With r2SCAN+rVV10, we obtain for the etch step (*Ge)2(*SiH)Ge• + C2F6(g) → (*Ge)2(*SiH)GeF + CF3(CF2)(g) (the dangling bond taking F from C2F6) on dimerized Si0.5Ge0.5(100)-(2×1) with all dimer atoms singly capped by hydrogen (1.22 nm² supercell) (remark: one random arrangement of the alloy) a d(Ge–F) of the new bond in the product of 1.77 Å.